Calculated properties

compound, space group, case, functional, computed minimum vertical band gap [eV]
YCuS2, C2/m, on the lattice of YCuSe2, mTASK, 2.667